Calculated properties

Task: estimate the r2SCAN+rVV10 result for YTb3K4S8 [R-3m].
Answer: effective mass of electrons 0.56 m0